Simulation summary

Ca3BN3 in P4/mmm, (110) surface, 7.6 Å film | optB88-vdW | E_vac − E_CBM: 1.79 eV
Ga4PAs3 in Cm, (010) surface, 8.0 Å film | MS2 | E_vac − E_CBM: 4.01 eV
MgZnCl4, sheet | PBEsol | E_vac − E_CBM: 3.54 eV
rock-salt cesium bromide, (001) surface, 3.6 Å film | LDA | E_vac − E_CBM: 0.57 eV
monoclinic ordered NaCl0.6Br0.4 in C2/m, No. 12, (100) surface, 9.1 Å film | HSE06@PBE | E_vac − E_CBM: 1.75 eV
monoclinic SSeW in Pm, No. 6, sheet, 3 layers | r2SCAN+D3(BJ)-ATM (remark: doubtful) | E_vac − E_CBM: 3.44 eV
orthorhombic Ta2O5 (tantalum pentoxide) in Pmmn, No. 59, (010) surface, 6.5 Å film | HSE06@PBE | E_vac − E_CBM: 3.04 eV; vs experimental value: Ta2O5 (phase not stated): electron affinity 3.2 eV
rock-salt BaO in Fm-3m, (001) surface, 16.8 Å film | HSE06@PBE | E_vac − E_CBM: 0.91 eV; vs experimental value: BaO (Fm-3m): electron affinity 1 eV (single crystal, approximate value, optical)
In2GaP3 in I-4m2, (100) surface, 6.1 Å film | RPBE | E_vac − E_CBM: 4.62 eV
monoclinic ordered W0.5Mo0.5SSe in Pm, No. 6, sheet, 2 layers | HSE06@PBE (remark: doubtful) | E_vac − E_CBM: 4.59 eV
rhombohedral ordered Ba0.5Ca0.5F2 in R-3m, No. 166, (11-20) surface, 8.3 Å film | PBEsol | E_vac − E_CBM: 0.83 eV
CdI2-type MgBr2 in P-3m1, sheet, 4 layers | r2SCAN+D3(BJ) | E_vac − E_CBM: 2.28 eV